Compound  Space group  Method  Remark  Result
CuInSnS4  I-4  PBEsol  doubtful: two programs disagree under PBEsol  hole mass (harmonic mean over directions) 0.315 m_e
CSi3Ge4  R3m  r2SCAN  -  volume 19.1 Å³ per atom